Computed values

compound & system & method & remark & result \\
\hline
nitrogen vacancy (V_N) in the vicinity of the Si2N2O/Si(001) interface & d = 3.3 Å from interface 1 into a-Si2N2O, local coordination 3 × Si & TASK & one site in one model; the same calculation in HSE06 missed its lab check & transition level above valence band of Si (+1/0) 0.01 eV; transition level above valence band of Si (0/-1) 0.96 eV \\
interstitial H near the interfaces of the Si(001)/SiO2/HfO2 stack & 4.8 Angstrom into the amorphous HfO2 layer from interface 2, the first SiO2–HfO2 interface, bonded to 1 O at charge +1, to 3 Hf at charge -1 & DFT-HSE06 & one site in one model; one charge is only metastable; the H stays a proton, with its electrons on the stack's own atoms; this method missed its lab check & transition level above valence band of Si (0/-1) -1.10 eV; transition level below conduction band of Si (0/-1) 2.23 eV; transition level above valence band of amorphous SiO2 (0/-1) 2.44 eV; transition level below conduction band of amorphous SiO2 (0/-1) 5.03 eV; transition level above valence band of amorphous HfO2 (0/-1) 2.13 eV; transition level below conduction band of amorphous HfO2 (0/-1) 3.43 eV \\
interstitial O near the interface of SiO2 on Si(111) & 2.9 Å into the amorphous SiO2 from interface 1, bonded to 1 O + 1 Si at charge 0, bonded to 2 Si at charge -2 & TASK & one site in one model; one charge is only metastable; includes a wider rearrangement of the stack; the same calculation in HSE06 missed its lab check & transition level above valence band of Si (0/-2) -0.64 eV; transition level above valence band of Si (-1/-2) -1.36 eV \\
near-interface O interstitial in HfO2/Si(001) & 0.6 Å into the Si from interface 2, the lower (001) face of Si against HfO2, bonded to 2 Si at charge 0, bonded to 1 Hf + 1 Si at charge -2 & DFT-r2SCAN & one site in one model; one charge is only metastable; includes a wider rearrangement of the stack; its rebonding leaves an atom further out short of a bond; the defect moves or rebonds away from this site; its depth differs with its charge; the same calculation in HSE06 missed its lab check & transition level above valence band of Si (0/-1) 1.33 eV; transition level above valence band of Si (-1/-2) 0.85 eV \\
Cl-decorated N vacancy close to the interface of Si3N4 on Si(001) & 0.1 Å from interface 1 on the Si side & DFT-HSE06 & one site in one model; a metastable level; this method missed its lab check & transition level above valence band of Si (+2/+1) 0.24 eV \\
oxygen vacancy (V_O) in the vicinity of the Si4O5N2/Si(001) interface & d = 4.7 Å from interface 1 into a-Si4O5N2, local coordination 2 × Si & HISS & one site in one model; the defect moves or rebonds away from this site; its rebonding leaves an atom further out short of a bond; the same calculation in HSE06 missed its lab check & transition level above valence band of Si (+1/0) 0.73 eV \\
B_Si at a Si dangling-bond site backed by three Si atoms near the Si(001)/Al2O3 interface & in the silicon, 0.9 Å away from interface 1 with Al2O3, top (001) face & DFT-r2SCAN & one site in one model; one charge is only metastable; the same calculation in HSE06 missed its lab check & transition level above valence band of Si (-1/-2) 1.22 eV \\
O vacancy near the interface of ZrO2/SiO2 on the (001) surface of Si & 0.4 Å deep in a-SiO2 beyond interface no. 3 (second interface of SiO2 with ZrO2), 1 Si and 2 Zr around the site & TASK & one site in one model; a metastable level in HSE06; not converged with the cell's size; the same calculation in HSE06 missed its lab check & transition level above valence band of Si (+2/+1) 0.54 eV \\
interstitial O near the interfaces of the Si(001)/SiO2/Hf0.5Zr0.5O2 stack & 0.7 Å into the amorphous SiO2 from interface 2, the first interface of SiO2 with Hf0.5Zr0.5O2, bonded to 1 Hf + 2 Zr at charge 0, bonded to 1 Hf + 2 Si at charge -2 & DFT-HSE06 & one site in one model; one charge is only metastable; the defect moves or rebonds away from this site; its depth differs with its charge; this method missed its lab check & transition level above valence band of Si (0/-2) -1.29 eV; transition level below conduction band of Si (0/-2) 2.41 eV; transition level above valence band of amorphous SiO2 (0/-2) 2.19 eV; transition level below conduction band of amorphous SiO2 (0/-2) 5.29 eV; transition level above valence band of amorphous Hf0.5Zr0.5O2 (0/-2) 1.83 eV; transition level below conduction band of amorphous Hf0.5Zr0.5O2 (0/-2) 3.47 eV \\